Simulation summary

formula & space group & theory & remark & average distance from the Au site to the atoms in its nearest-neighbour shell [Å] \\
\hline
CoAu2Ni3Si6 & No. 99 & r2SCAN meta-GGA & doubtful: the result may have an error that comes from the set-up or the analysis & 2.805 \\